Simulation summary

When Ag2NiPdF6 in P-1 is calculated with r2SCAN+U, the electron band mass is 10.00 m_0.
We ran r2SCAN+rVV10 on Cs2Ho2PaS6 in C2/m and found that its electron band mass is 1.20 m_0.
We ran r2SCAN+rVV10 on HgPdCl6 in P-31c and found that its electron band mass is 6.60 m_0.
When vacancy-ordered double perovskite Rb2TeBr6 in Fm-3m is calculated with r2SCAN+rVV10, the electron band mass is 0.40 m_0.
We ran r²SCAN on LaAgOS in P4bm and found that its electron band mass is 0.45 m_0.
We ran r²SCAN on Ag7PS6 in P2_13 and found that its electron band mass is 0.24 m_0.
When HgNpSnCl6 in P312 is calculated with r2SCAN+rVV10, the electron band mass is 38.00 m_0.
When Fr2NaGaF6 in R-3m is calculated with r²SCAN, the electron band mass is 0.42 m_0.
When SrBeAsF in P4/nmm is calculated with r²SCAN, the electron band mass is 0.48 m_0.
When RbAg2Cd2Cl7 in I4/mmm is calculated with r2SCAN+rVV10, the electron band mass is 0.45 m_0.
We ran r2SCAN+rVV10 on Ca3Te2Se in Immm and found that its electron band mass is 0.38 m_0.
We ran r2SCAN+rVV10 on SrLaCuTeSe2 in Cmcm and found that its electron band mass is 0.73 m_0.
When K2NiRh2O6 in C2/m is calculated with r2SCAN+U, the electron band mass is 8.60 m_0.
We ran r2SCAN+rVV10 on KPb2NpBr8 in P2/m and found that its electron band mass is 38.00 m_0.
When Rb3Na3CdBr8 in R-3m is calculated with r2SCAN+rVV10, the electron band mass is 0.48 m_0.
We ran r²SCAN on ordered Rb1.5K0.5CO3 in P-3m1 and found that its electron band mass is 0.57 m_0.
When Rb3H3P2O8 in C2/m is calculated with r²SCAN, the electron band mass is 0.48 m_0.
When NaAg3F6 in Amm2 is calculated with r²SCAN, the electron band mass is 7.40 m_0.
When RbAuZrS3 in P2_1/m is calculated with r2SCAN+rVV10, the electron band mass is 1.10 m_0.
When CaPTe3 in P2_1/c is calculated with r2SCAN+rVV10, the electron band mass is 0.86 m_0.
We ran r2SCAN+rVV10 on CdSnBr4 in C2/m and found that its electron band mass is 0.58 m_0.
When RbTiCl5 in Imm2 is calculated with r2SCAN+rVV10, the electron band mass is 15.00 m_0.
We ran r²SCAN on Sb2(PO4)3 in R-3 and found that its electron band mass is 1.90 m_0.
When BeV2O6 in C2/c is calculated with r²SCAN, the electron band mass is 2.90 m_0.